{"compound": "La3CoAl3Sn2", "space_group": "P-62m", "system": "(10-10) surface, 19.2 Å film", "method": "DFT (LDA)", "density of states within about 0.2 eV of the Fermi level [states/eV per atom]": 0.650}
{"compound": "(1 1 0)-oriented RuZrSb surface", "space_group": "F-43m", "system": "19.9 Å thin film", "method": "DFT-PBEsol", "density of states within about 0.2 eV of the Fermi level [states/eV per atom]": 1.203}